compound; space group; system; functional; remark; result; lab value
rutile titania; P42/mnm, #136; -; DFT-PBEsol; -; "lattice constant a 4.593 Å; lattice constant c 2.940 Å"; a = 4.594, c = 2.958 Å (rutile, 298 K)
potassium thioantimonate (K3SbS4); I-43m, #217; -; DFT-r2SCAN; -; highest zone-centre vibration of the computed cell 357.5 cm⁻¹; -
CdIn4O8Zn; F-43m, #216; -; WC; doubtful; hole mass (harmonic mean over directions) 1.677 m_e; -
Ge9Sn; R3m, #160; -; DFT-PBE; -; density of states within about 0.4 eV of the Fermi level 0.067 states/eV per atom; -
MoTaW2; Cmm2, #35; -; DFT-PBEsol; -; lowest optical phonon at the zone centre (negative if imaginary) 91.47 cm⁻¹; -
RhGe; Pnma; (001) surface, 13.0 Å film; PW91; doubtful: it includes the strain energy of another functional's geometry; surface energy 1.5 J/m²; -
phi-AgIn2; I4/mcm, #140; (101) facet, 11.2 Å slab; DFT-PBE; -; "mean distance to the nearest neighbour 2.923 Å; distance between the film's outermost nuclei 9.838 Å; shortest distance between two atoms 2.888 Å"; -
Mg2O6SnZr; I4/m, #87; -; MACE-MPA-0 (machine-learned potential); -; highest zone-centre vibration of the computed cell 866.7 cm⁻¹; -
hexagonal niobium diboride; -; (10-11) facet, 16.6 Å slab; DFT-r2SCAN; -; work function 4.4 eV; NbB2 (P6/mmm): work function 3.65 eV (thermionic emission)
rock-salt LaP; Fm-3m; (110) surface, 12.7 Å film; DFT-PBEsol; -; surface energy 1.3 J/m²; -
tin (Sn); P63/mmc, #194; (0001) facet, 23.0 Å layer with hydrogen surface passivation; RPBE; -; work function 4.3 eV; -
InN4ScY2; I4/mmm, #139; (100) facet, 9.5 Å slab; DFT-PBE; -; computed band gap 0.4 eV; -